{"compound": "m-zirconium oxide", "system": "Ir_{Zr} defect, charge state -3", "method": "r2SCAN", "remark": "such values missed their lab check", "initial-state O 1s BE shift vs. pristine bulk (one atom, 2.8 Å from defect center) [eV]": -0.93, "initial-state O 1s BE shift vs. pristine bulk (one atom, 3.6 Å from defect center) [eV]": -0.53, "initial-state O 1s BE shift vs. pristine bulk (one atom, 3.7 Å from defect center) [eV]": -0.51}
{"compound": "HfZrO4", "space_group": "Pc", "system": "C on O's site next to Y on Zr's site, polar orthorhombic phase, Hf and Zr in alternate (001) planes, charge +1, on the O site with 2 Zr at 2.04 to 2.16 Å and 1 Hf at 2.13 Å", "method": "r2SCAN", "remark": "such values missed their lab check", "initial-state O 1s BE shift vs. pristine bulk (one atom, 3.0 Å from defect center) [eV]": 0.45, "initial-state chemical shift of the oxygen 1s binding energy, referenced to the perfect host, for the atom with the 3rd highest value among 3 distinct kinds located 3.2 Å from the centre of the defect [eV]": -0.23, "oxygen 1s initial-state chemical shift in binding energy, referenced to the perfect lattice, for the atom with the 2nd highest value among 3 distinct kinds lying 3.2 Å from the centre of the defect [eV]": -0.14, "O 1s binding energy shift from the defect-free crystal in the initial-state approximation, for one atom 3.2 Å from the defect centre (highest value of 3 site types at this distance) [eV]": 0.59, "initial-state O 1s BE shift vs. pristine bulk (one atom, 3.3 Å from defect center) [eV]": 0.38, "initial-state O 1s BE shift vs. pristine bulk (one atom, 3.8 Å from defect center) [eV]": -0.08}